Simulation summary

binary-encounter-Bethe (BEB) theory on G0W0 levels//ωB97X-D3(BJ) predicts that gaseous SiH3(OSiMe3) (name: (trimethylsiloxy)silane) (remark: this method missed its lab check) has a peak electron-impact total ionization cross section (TICS) of 18.5 Å². r2SCAN with a full core hole gives an O atom (of a hydroxyl; neighbours Zn at 2.01 Å (which has 4 O), Ga at 2.01 Å (5 O); H at 0.966 Å; 0.97 Å from the defect) at interstitial H (charge +1; as a hydroxyl; nearest metals Ga at 2.4 Å, Ga at 2.4 Å, Zn at 2.4 Å, Ga at 2.8 Å and Zn at 3.1 Å) in amorphous In-Ga-Zn oxide (In:Ga:Zn = 1:4:1) (1 eV broadening, energy scale calibrated to ZnO's measured peak) (remark: such values missed their lab check; a learned potential made the glass) an E_onset (O K-edge, σ = 0.25 Mb) of 533.53 eV, a centre of gravity of the oxygen K-edge X-ray absorption spectrum over 528–548 eV of 539.52 eV, an oxygen K-edge absorption peak energy (1st of 3 peaks) of 535.6 eV, a position of the 2nd of 3 oxygen K-edge absorption peaks of 538.9 eV and a photon energy at the 3rd of 3 O K-edge absorption maxima of 543.0 eV. r2SCAN+rVV10//rev-vdW-DF2 predicts that the splitting of surface-bound N2H4 into 2 surface-bound NH2 fragments on the (110) face of molybdenum already carrying 1.1 C6H6 per square nanometer (slab cell with a surface area of 1.75 nm²) (remark: not checked against measurements) has an energy of reaction with all species adsorbed separately of -2.89 eV. rev-vdW-DF2 gives Co(CO)4* → Co(CO)3* + CO* on Al/Co-terminated CoAl(110) with 17.6 Co/nm² preadsorbed (slab cell with a surface area of 0.91 nm²) a cobalt-carbon distance in the activated complex (bond being broken) of 2.44 Å, a ν‡ (magnitude of the imaginary frequency, fixed slab) of 123 cm^-1, a net charge on the adsorbate at the saddle point (Bader partitioning) of -1.87 e and a ΔE_ZPE‡ for the forward reaction of -0.04 eV. DFT (PBEsol) gives Hf randomly substituted for W in cubic W [Im-3m, No. 229] (concentration of 12.0 per 100 host sites) an atomic RMSD from ideal lattice sites of 0.05 Å and a peak principal strain w.r.t. the perfect crystal of equal volume, any cell, error up to 2 percentage points of 0.2 %. r2SCAN meta-GGA predicts that an O atom (bonded to 3 Ga; 2.52 Å from the defect) at interstitial H (charge -1; as a hydroxyl; nearest metals Zn at 2.3 Å, Ga at 2.3 Å, Ga at 2.4 Å, Ga at 2.7 Å and Ga at 3.0 Å) in amorphous Ga-Zn oxide (Ga:Zn = 5:1) (remark: such values missed their lab check; a learned potential made the glass; metals trap two of the electrons; includes a lasting rearrangement of the glass) has an electric quadrupole coupling constant C_Q of the O-17 nucleus of 5.62 MHz and an EFG tensor asymmetry of 0.59. rev-vdW-DF2 gives the reaction CH3C(CH2)NCH* → CH2C(CH2)NCH* + H* on Ni/Si-terminated NiSi(010) (axes b < a < c) (remark: this method missed its lab check) a barrier height from the adsorbed reactant to the transition state of 0.97 eV. r2SCAN on HSE06 geometries gives gallium substituting for zirconium in baddeleyite (O2Zr) (charge 0, spin 1/2, about C1 symmetry, nucleus: O with 1 Ga at 1.91 Å and 2 Zr at 2.03 to 2.15 Å, 2.74 Å from the atom with the most spin) (remark: a lower, rearranged state exists; in a test radical the isotropic part was over 25% off the all-electron value) an a_iso(¹⁷O) of -5.51 MHz and a uniaxial hyperfine constant b of the oxygen-17 nucleus (A∥ = a + 2b) of -5.67 MHz.